Computed values

1. low-density non-crystalline InGaZnO4 (mass density 5.24 g/cm³), H atom (neighbours In at 1.78 Å (which has 4 O), Zn at 1.88 Å (4 O); nearest O at 2.44 and 2.65 Å) at an O vacancy holding one H (charge 0; as H on metal; the missing O was bonded to 2 In and 2 Zn; nearest metals In at 2.0 Å, Zn at 2.2 Å, Zn at 2.2 Å, In at 2.2 Å and Ga at 2.7 Å): HSE06 on r2SCAN geometries (remark: not checked against measurements; a learned potential made the glass; it may ionize in a larger cell; this form is never the stable one in HSE06) isotropic ¹H hyperfine coupling 18.9 MHz, principal ¹H hyperfine value (smallest in size) 15.5 MHz, principal ¹H hyperfine value (middle in size) 16.3 MHz, principal ¹H hyperfine value (largest in size) 25.1 MHz